We ran rVV10 on CoAsO4 [C2/m] and found that its bulk elastic modulus is 80 GPa. When Ba2SrIn2 [P-3m1] is calculated with HSE06, the bulk elastic modulus is 17 GPa.